ωB97M-V//r²SCAN+rVV10 predicts that the reaction [C2H3O2]* + Hf(MeCp)2Me(OMe) → Me* + [C2H3O2]Hf(MeCp)2(OMe) (Hf(MeCp)2Me(OMe) = methoxo(methyl)bis(methylcyclopentadienyl)hafnium) at a full inhibitor layer of acetic acid (bound by AcOH + OH* → C2H3O2* + H2O; 3.4 per nm²) on a-SiO₂ with a surface OH coverage of 4.1 per nm² (1.45 nm² cell) (remark: not checked against measurements; an unconfirmed saddle; one patch of a glass that a learned potential made; the slab has a lower form) has an E_TS − E(separated reactants) of 0.89 eV and an activation barrier from the adsorbed state of 1.87 eV.